First-principles data

* CuMgInTe3 [Cm], Mg on In's site, in the growth that favours it most: r²SCAN+rVV10 with HSE06 band edges formation energy (charge +1, Fermi level at VBM) 1.50 eV, formation energy (charge 0, Fermi level at VBM) 0.54 eV, formation energy (charge -1, Fermi level at VBM) 0.77 eV
* (001)-oriented inverse spinel MgFe2O4 surface [Imma], half a plane of Fe2O4 termination above Fe, from the bulk band edges: HSE conduction band minimum below the vacuum level 5.85 eV
* (11-20)-oriented LaCoSeO6 surface [P312], O termination above O and O, from the bulk band edges: r²SCAN+U conduction band minimum below the vacuum level 3.70 eV
* TeSe2 [R-3m], Al on the Te site, defect formation energy minimized over growth conditions: r²SCAN+rVV10 with HSE06 band edges (remark: further charges may be stable) formation energy (charge 0, Fermi level at VBM) 0.39 eV, formation energy (charge -1, Fermi level at VBM) 0.39 eV
* LiPtBr4 [P21/c]: r²SCAN+rVV10 calculated electronic band gap of a single layer 0.88 eV, calculated minimum direct band gap of the monolayer 0.90 eV, calculated single-layer band gap including spin-orbit interaction 0.84 eV
* Cs3B6H12Se4Br [P6_3mc], vacancy on the Br sublattice: HSE (remark: further charges may be stable) (0/1+) level relative to the valence band maximum 4.25 eV, (0/1+) level's depth below the conduction band minimum 1.37 eV
* NixMn1−xWO4 (x = 0.75) [P2/c], disordered solid solution: r²SCAN+U enthalpy of mixing 3.4 meV atom⁻¹, solid-solution interaction parameter W 0.110 eV per shared site, net spin magnetic moment per atom 0.00 μB/atom, mass per unit volume 7.74 g cm⁻³, relative excess volume V^E/V_Vegard -0.1 %
* MnFe4B2P [I4/mcm], neutral vacancy on the P sublattice, P-rich limit: r²SCAN ΔEf without atomic relaxation 2.82 eV, net magnetic moment change Δμ 1.9 μB
* alpha-MoSi2 [I4/mmm], Si interstitial migration, path: the easiest: r²SCAN on a learned potential's paths migration energy ΔEm 0.36 eV
* sinoite (Si2ON2), Nb on the Si site: DD-RSH-CAM (3-/2-) level relative to the valence band maximum 7.69 eV, (3-/2-) level's depth below the conduction band minimum 0.44 eV
* ZnGa4As4S [R3m], vacancy on the S sublattice: r²SCAN with HSE06 band edges (0/2+) level relative to the valence band maximum 0.06 eV, (0/2+) level's depth below the conduction band minimum 1.37 eV
* Bi2(SO4)3 [C2/c], neutral vacancy on the O sublattice, Wyckoff site 8f, x = 0.15, y = 0.25, z = 0.58, O-rich chemical potential: r²SCAN formation energy E_f 2.55 eV
* baddeleyite-type HfO2, Sc on the Hf site neighboring Sn on the Hf site: PBE0 pair binding energy (energy cost of separating the pair) for (Sc_Hf-Sn_Hf)[0] formed from Sc_Hf[0] + Sn_Hf[0] 0.02 eV, pair binding energy (energy cost of separating the pair) for (Sc_Hf-Sn_Hf)[1-] formed from Sc_Hf[1-] + Sn_Hf[0] 0.03 eV, pair binding energy (energy cost of separating the pair) for (Sc_Hf-Sn_Hf)[3-] formed from Sc_Hf[1-] + Sn_Hf[2-] -0.26 eV
* antiperovskite Mn3RhN [Pm-3m], neutral vacancy on the Rh sublattice, Rh-rich limit: r²SCAN ΔEf without atomic relaxation 2.01 eV, net magnetic moment change Δμ 0.7 μB
* BaAg2MgV2O8 [P-3], La on Ba's site: r²SCAN with HSE06 band edges (remark: further charges may be stable) emission FWHM at 300 K for hole capture in charge state 0 0.64 eV
* Al4CO4 [Cmc2_1], N on the O site, under growth conditions most conducive to the defect, on the 4a site at (0, 0.2, 0.84): r²SCAN with HSE06 band edges formation energy for EF in the middle of the band gap 2.31 eV